single Cr adatom at a close-packed step of Cu(100) / r2SCAN+rVV10 (remark: this method missed its lab check on metal adatoms) / atomic adsorption energy at the ascending step edge, relative to the free atom (negative if bound): -2.983 eV
a single Zr adatom at a close-packed step of Ir(100) / RPBE (remark: the same calculation in r2SCAN+rVV10 missed its lab check on metal adatoms) / atomic adsorption energy at the ascending step edge, relative to the free atom (negative if bound): -8.416 eV